Task: estimate the r2SCAN+rVV10 result for the FeAl3Si2 (001) (Pbcn)/Mo2N (001) (I41/amd) interface.
Answer: separation work 3.70 J m⁻², d_min (film–substrate) 2.65 Å and contact potential difference Φ(FeAl3Si2) − Φ(Mo2N) 0.91 eV

Task: estimate the r2SCAN+rVV10 result for the TiH2 (101) (I4/mmm)/AlN (11-20) (P63mc) interface (remark: this method failed a lab check: work of separation).
Answer: separation work 1.58 J m⁻²

Task: estimate the DFT-r2SCAN result for crystalline Ni3W on amorphous ZrO2 with 7 O/nm² between them (remark: a learned potential made the glass; this method failed its lab check).
Answer: EWF 4.736 eV

Task: estimate the HSE06 with spin–orbit coupling result for an InAs1−xPx (x = 0.375)/Hg0.0625Cd0.9375S0.3125Se0.6875 heterostructure on a (110) InAs substrate.
Answer: VBO (InAs0.625P0.375 relative to Hg0.0625Cd0.9375S0.3125Se0.6875) 0.745 eV, calculated energy gap of InAs0.625P0.375 0.510 eV and calculated energy gap of Hg0.0625Cd0.9375S0.3125Se0.6875 1.375 eV